{"formula": "Ag2CdSnS4", "sg": "No. 6", "case": "neutral Ag vacancy (site 1 of 2), vs. pure elements, 32 atoms/cell", "xc": "DFT (PBEsol)", "defect formation energy [eV]": 0.85}
{"formula": "NiAgCu2", "sg": "No. 123", "case": "neutral Cu vacancy, vs. pure elements, 32 atoms/cell", "xc": "HSE06 hybrid DFT", "remark": "doubtful: it includes the strain energy of another functional's geometry", "defect formation energy [eV]": 1.10}
{"formula": "CaLaPTe", "sg": "No. 160", "case": "neutral La vacancy, vs. pure elements, 28 atoms/cell", "xc": "SevenNet-l3i5 (machine-learned potential)", "defect formation energy [eV]": 5.40}
{"formula": "Ba6RhPd2Au", "sg": "No. 146", "case": "neutral Pd vacancy (next to 6 Ba and 1 Rh), vs. pure elements, 30 atoms/cell", "xc": "HSE06 hybrid DFT", "remark": "doubtful: it includes the strain energy of another functional's geometry", "defect formation energy [eV]": 0.91}